First-principles data

| formula | space group | system | method | result |
|---|---|---|---|---|
| FePtP6 | C2/m | - | PET-OMat-S (machine-learned potential) | isotropic shear modulus μ (Hill approximation) 108.1 GPa; VRH-averaged elastic modulus E 259.5 GPa; Voigt-Reuss-Hill Poisson ratio ν_VRH 0.200; longitudinal sound speed in the polycrystalline material 7.037 km s⁻¹; aggregate shear-wave velocity VS 4.308 km s⁻¹; ΘD (elastic) 567.2 K |
| rhombohedral Bi | R-3m, No. 166 | +2% (10-10) biaxial strain | WC | N(E) within ~0.2 eV of EF 0.138 states/eV per atom; E_strained − E_unstrained 4.874 meV per atom; mean in-plane normal stress in the tension-positive convention 1.060 GPa |
| Co2Ag5S4Br | I4mm, No. 107 | at the lattice parameters of Na5Co2S4Br | PBEsol | highest spin moment of any atom 1.736 μB |
| ordered Hf0.5Zr0.5Se5 | Amm2, No. 38 | -2.4% (001) biaxial strain | r2SCAN+D3(BJ) | atomic volume 25 Å3/atom |